DFT results

| Formula | Symmetry | Functional | Lowest optical-branch frequency at the BZ center (negative for an imaginary mode) [cm^-1] |
|---|---|---|---|
| Sc₂Ba₂Sb₂P | I4/mmm | MACE-MPA-0 (machine-learned potential) | 51.48 |
| AlGa₄As₅ | Cm | MACE-MPA-0 (machine-learned potential) | 71.09 |